PBEsol gives niobium gold boride (NbAuB) (P-62m, hexagonal) a volume of 13.2 Å³ per atom.
mBEEF gives intermetallic PtNiAl2 (I-4m2, tetragonal) a volume of 12.9 Å³ per atom.
SOGGA gives Na2CdCl2Br2 (I4/mmm, tetragonal) a volume of 28.1 Å³ per atom.
r²SCAN predicts that potassium silver iridium chloride (K2AgIrCl6) (P-3m1, trigonal) has a volume of 27.8 Å³ per atom.